Calculated properties

| Formula | Symmetry | System | Method | Remark | Result |
|---|---|---|---|---|---|
| GeO2 (110) (P42/mnm) with a Cs2P3 (111) (Fmmm) overlayer | - | - | r2SCAN+rVV10 with HSE06 band edges | - | ΔE_v (film relative to the substrate) 3.78 eV; ΔE_c (film relative to the substrate) 1.42 eV |
| W on InP(110) | - | - | r2SCAN with HSE06 band edges | this method failed a lab check: a barrier's change between two contacts on one III–V crystal; this method failed a lab check: a barrier's change between two nitrides or other such compounds on Si or Ge | Schottky barrier Φ_n 0.358 eV; Schottky barrier Φ_p 0.978 eV |
| monolayer PtSeTe stacked on monolayer WSSe | - | - | HSE06 with r2SCAN's spin-orbit shift | - | theoretical E_g(bottom layer) 1.90 eV; theoretical E_g(top layer) 1.13 eV |
| RuO2 (101) (P42/mnm) on top of Ag4SiO4 (110) (P42/n) | - | - | r2SCAN+rVV10 with HSE06 band edges | this method failed a lab check: a barrier's change between two metals on one substrate | Schottky barrier Φ_n 0.739 eV; Schottky barrier Φ_p 1.06 eV |
| NaF (100) (Fm-3m) with a RuSi (110) (P213) overlayer, fit 2 | - | - | r2SCAN+rVV10 with HSE06 band edges | - | ΔE_v (film relative to the substrate) 4.99 eV; ΔE_c (film relative to the substrate) -3.15 eV |
| TmNiSb (110) (F-43m) on Rb2O (100) (Fm-3m) | - | - | r2SCAN+rVV10 | - | interface separation energy 0.452 J/m2; closest atomic contact across the interface 3.48 Å; potential step due to the interface dipole 2.28 eV |
| R-3 ZnPtF6(01-12) on Fd-3m Si(110), fit 2 | - | - | r2SCAN+rVV10 | - | interface separation energy 2.99 J/m2; closest atomic contact across the interface 1.59 Å; potential step due to the interface dipole 1.49 eV |
| GaSe (0001) (P-6m2) on CuPN2 (110) (I-42d) | - | - | r2SCAN+rVV10 | - | interface separation energy 0.416 J/m2; closest atomic contact across the interface 2.54 Å; potential step due to the interface dipole -0.710 eV |
| P3121 AlAsO4(01-12) on Pnma YAlO3(100) | - | - | r2SCAN+rVV10 with HSE06 band edges | - | ΔE_v (film relative to the substrate) -0.329 eV; ΔE_c (film relative to the substrate) -1.45 eV |
| NaCl (110) (Fm-3m) on Dy2O2Te (103) (I4/mmm) | - | - | r2SCAN+rVV10 | - | interface separation energy 0.666 J/m2; closest atomic contact across the interface 2.28 Å; potential step due to the interface dipole -1.30 eV |
| NaNi4Cd8 | I4/mmm | partner: Mg(0001), face: (1 1 0) | r2SCAN+rVV10 | - | interfacial adhesion work W_adh with Mg(0001) at the r²SCAN+rVV10 level 1.86 J/m2; r2SCAN+rVV10 wetting ratio with Mg(0001) 1.311 |
| amorphous Ga0.7Si0.3O1.65 on GaN | - | - | r2SCAN with hybrid band edges | a learned potential made the glass; this method failed a lab check: barrier for electrons | electron injection barrier 1.50 eV |